Calculated properties

HSE06 predicts that a thin film exposing the (10-11) face of RhPt (about 9 Å thick ({533} on the underlying cubic axes), with Ag for the outermost Pt) has an electron work function of 4.6 eV.
HSE06 gives the (110) surface of Pt5Cu (space group C2/m) (10.7 Å film) an electron work function of 5.1 eV.
PBEsol gives Br substituting for S in a sheet of YZnPS (1 in 8) (remark: doubtful) an electron work function of 4.7 eV.
LDA predicts that the (100) surface of La3Bi7 (space group Cmmm, No. 65) (9.7 Å film) has an electron work function of 4.3 eV.
r²SCAN predicts that the (11-20) surface of CoAuAgSn2 (space group P3m1) (6.5 Å film) (remark: doubtful: the cells may differ in a second way, such as a distortion that only some of them made, so their differences needn't come from the stated change) has an electron work function of 4.5 eV.
SOGGA gives the (100) surface of AgCuAl (space group P21/m, No. 11) (8.2 Å film) an electron work function of 4.1 eV.
PBEsol predicts that the (10-10) surface of CrPdAs (space group P-62m) (16.8 Å film) has an electron work function of 4.6 eV.
r²SCAN gives the (100) surface of Ir3CuZn4 (space group I4/mmm, No. 139) (4.2 Å film) an electron work function of 4.7 eV.
HSE06 predicts that the (100) surface of ZrTiSn (space group P4/nmm, No. 129) (9.9 Å film) has an electron work function of 4.0 eV.
LDA gives the (110) surface of Ag3CuAl2 (space group P4mm, No. 99) (4.3 Å film) an electron work function of 4.6 eV.
r2SCAN+rVV10 predicts that the (110) surface of NbWO4 (space group I41md, No. 109) (4.9 Å film) has an electron work function of 4.9 eV.
WC gives the (110) surface of Sc5PdGa4 (space group P4/mmm, No. 123) (4.7 Å film) an electron work function of 3.4 eV.